Simulation summary

Within PBEsol+DMFT, the (001) facet of Y₂CoAl₄Ge₂ (space group I4/mmm) (9.7-Å-thick slab) is found to have a maximum long-time d-shell magnetic moment in the paramagnetic phase of 0.046 μ_B, a maximum equal-time d-shell moment of 1.312 μ_B and a m*/m_band of 1.038.

Within PBEsol+DMFT, the (100) facet of Hf₄Fe (space group I4/m) (7.7-Å-thick slab) is found to have a maximum long-time d-shell magnetic moment in the paramagnetic phase of 0.281 μ_B, a maximum equal-time d-shell moment of 1.734 μ_B and a m*/m_band of 1.122.

CoPd3 (space group R-3m) was studied in PBEsol+DMFT, where its maximum long-time d-shell magnetic moment in the paramagnetic phase equals 1.841 μ_B, its maximum equal-time d-shell moment equals 2.038 μ_B and its m*/m_band equals 3.302.

Within PBEsol+DMFT, fluorine at the nitrogen position (site 3 of 8) in Cr₂WMoN₄ (space group P3m1) (4.17% F-doped) is found to have a maximum long-time d-shell magnetic moment in the paramagnetic phase of 1.066 μ_B and a maximum equal-time d-shell moment of 2.137 μ_B.

Within PBEsol+DMFT, Nb substituting for Cr in CrNi6Sn (space group P4/mmm) (1 in 4) is found to have a maximum long-time d-shell magnetic moment in the paramagnetic phase of 2.952 μ_B and a maximum equal-time d-shell moment of 3.350 μ_B.

Within PBEsol+DMFT, hafnium at the titanium position (6-fold site) in Ti₃VTe₆ (space group R3̄) (1-in-12 replacement) is found to have a maximum long-time d-shell magnetic moment in the paramagnetic phase of 2.331 μ_B and a maximum equal-time d-shell moment of 2.741 μ_B.

Within PBEsol+DMFT, Ge substituting for Co in Co2B (space group I4/mcm) (1 in 16) is found to have a maximum long-time d-shell magnetic moment in the paramagnetic phase of 0.476 μ_B and a maximum equal-time d-shell moment of 1.499 μ_B.

The (110) facet of Co₃Pt₄Cu (space group P4/mmm) (3.8-Å-thick slab) was studied in PBEsol+DMFT, where its maximum long-time d-shell magnetic moment in the paramagnetic phase equals 1.897 μ_B and its maximum equal-time d-shell moment equals 2.029 μ_B.